At the DFT (r2SCAN) level, an O atom occupying a C lattice site neighboring a B atom occupying a C lattice site in 4H-SiC (lowest-energy configuration for each charge state) (remark: not checked against measurements) shows an Ω_rel for q = -1 with E_F at the valence-band maximum of 7.9 Å³, a relaxation volume ΔV_rel of the -1 charge state, Fermi energy at the conduction band edge of 7.5 Å³, a slope of defect formation energy vs. (001) biaxial tensile strain, charge state -1, Fermi level at VBM of -126 meV/%, a dE_f/dε for uniaxial stress ∥ [100] (ε > 0 in tension, q = -1, E_F = E_VBM, min. over orientations) of -130 meV/% and a strain coefficient of the formation energy (tension positive) for uniaxial loading along [100] with free lateral relaxation, most positive over orientations, charge -1, Fermi level at E_V of 102 meV/%.

According to RPBE, Zn on Ag's site in Ag in Fm-3m (remark: the same calculation in PBEsol missed its lab check) has a relaxation volume ΔV_rel of -3.3 Å³, a dE_f/dε for biaxial strain in the (111) plane, tension positive of 17 meV/% and a strain derivative of the defect formation energy under uniaxial tension along [100] of 2 meV/%.

According to DFT (r2SCAN), Ta at a substitutional site in diamond cubic Si in No. 227 (lowest-energy configuration for each charge state) has an Ω_rel for q = -1 with E_F at the valence-band maximum of 9.1 Å³, a relaxation volume ΔV_rel of the -1 charge state, Fermi energy at the conduction band edge of 12.0 Å³, a slope of defect formation energy vs. (001) biaxial tensile strain, charge state -1, Fermi level at VBM of -70 meV/% and a dE^f/dε under [110] uniaxial tension, charge state -1, E_F = E_V of -33 meV/%.

At the DFT (r2SCAN) level, an oxygen–lanthanum divacancy in rhombohedral LaAlO3 in No. 167 (lowest-energy configuration for each charge state) (remark: rough, as the host's stress is far from linear; depends on the cell's size; not checked against measurements) shows an Ω_rel for q = +1 with E_F at the valence-band maximum of 2.1 Å³, a relaxation volume ΔV_rel of the +1 charge state, Fermi energy at the conduction band edge of 1.2 Å³, a slope of defect formation energy vs. (001) biaxial tensile strain, charge state +1, Fermi level at VBM of 73 meV/%, a dE_f/dε for uniaxial stress ∥ [100] (ε > 0 in tension, q = +1, E_F = E_VBM, min. over orientations) of -18 meV/% and a strain coefficient of the formation energy (tension positive) for uniaxial loading along [100] with free lateral relaxation, most positive over orientations, charge +1, Fermi level at E_V of 45 meV/%.

At the RPBE level, an Al atom occupying a Si lattice site in MnP-type NiSi (remark: not checked against measurements) shows a relaxation volume ΔV_rel of 2.0 Å³, a dE_f/dε for biaxial strain in the (001) plane, tension positive of -15 meV/% and a strain derivative of the defect formation energy under uniaxial tension along [100] of -11 meV/%.

At the DFT (r2SCAN) level, the F interstitial in zircon-type ZrSiO4 (minimum-energy geometry along the jump path) (remark: a rival form or path lies close; not checked against measurements) shows an Ω_rel for q = -1 with E_F at the valence-band maximum of 3.4 Å³ and a relaxation volume ΔV_rel of the -1 charge state, Fermi energy at the conduction band edge of -1.0 Å³.

According to DFT-PBEsol, the In interstitial in diamond-cubic Ge (minimum-energy geometry along the jump path) (remark: a rival form or path lies close; the same calculation in r2SCAN missed its lab check) has an Ω_rel for q = +1 with E_F at the valence-band maximum of 29.4 Å³ and a relaxation volume ΔV_rel of the +1 charge state, Fermi energy at the conduction band edge of 36.5 Å³.

According to RPBE, interstitial O in hcp Ru in P63/mmc (in the lowest form on its migration path) (remark: the same calculation in PBEsol missed its lab check) has a relaxation volume ΔV_rel of 11.6 Å³.

According to DFT-PBEsol, Au at a substitutional site in bcc Fe in No. 229 (remark: the same calculation in RPBE missed its lab check) has a relaxation volume ΔV_rel of 8.2 Å³, a dE_f/dε for biaxial strain in the (110) plane, tension positive of -143 meV/% and a strain derivative of the defect formation energy under uniaxial tension along [100] of -35 meV/%.

At the DFT (r2SCAN) level, interstitial Cl in β-Ga2O3 in C2/m (in the lowest form on its migration path) (remark: a rival form or path lies close; not checked against measurements) shows an Ω_rel for q = -1 with E_F at the valence-band maximum of 18.1 Å³ and a relaxation volume ΔV_rel of the -1 charge state, Fermi energy at the conduction band edge of 10.9 Å³.

According to DD-r2SCAN, the H interstitial neighboring the H interstitial in Si2N2O in No. 36 (lowest-energy configuration for each charge state) (remark: the pair may not be bound; not checked against measurements) has an Ω_rel for q = +2 with E_F at the valence-band maximum of -5.5 Å³, a relaxation volume ΔV_rel of the +2 charge state, Fermi energy at the conduction band edge of 14.7 Å³, a slope of defect formation energy vs. (001) biaxial tensile strain, charge state +2, Fermi level at VBM of 94 meV/% and a dE^f/dε under [100] uniaxial tension, charge state +2, E_F = E_V of 40 meV/%.

At the DFT (r2SCAN) level, a Ti-site vacancy neighboring a Zn atom occupying a Ti lattice site in C54 TiSi2 (minimum-energy geometry along the jump path) (remark: not checked against measurements) shows a relaxation volume ΔV_rel of -1.8 Å³.

At the DD-r2SCAN level, a La atom occupying a Hf lattice site in monoclinic HfO2 in No. 14 (lowest-energy configuration for each charge state) (remark: not checked against measurements) shows a relaxation volume in charge state 0 of 13.2 Å³.

According to hybrid DFT (HSE06), a Sn atom occupying an Al lattice site in 2H-AlN (lowest-energy configuration for each charge state) (remark: not checked against measurements) has an Ω_rel for q = +1 with E_F at the valence-band maximum of 7.6 Å³, a relaxation volume ΔV_rel of the +1 charge state, Fermi energy at the conduction band edge of 14.6 Å³, a slope of defect formation energy vs. (001) biaxial tensile strain, charge state +1, Fermi level at VBM of -40 meV/% and a dE^f/dε under [100] uniaxial tension, charge state +1, E_F = E_V of -14 meV/%.

At the DD-r2SCAN level, a Pd atom occupying an Al lattice site in corundum (Al2O3) (lowest-energy configuration for each charge state) (remark: not checked against measurements) shows an Ω_rel for q = -1 with E_F at the valence-band maximum of 10.7 Å³ and a relaxation volume ΔV_rel of the -1 charge state, Fermi energy at the conduction band edge of 2.6 Å³.

According to DFT (r2SCAN), O trapped at a vacancy of Sc in ScAl in Pm-3m (O next to 2 Al and 3 Sc) (remark: rough, from a coarse k-mesh) has a relaxation volume ΔV_rel of -7.1 Å³.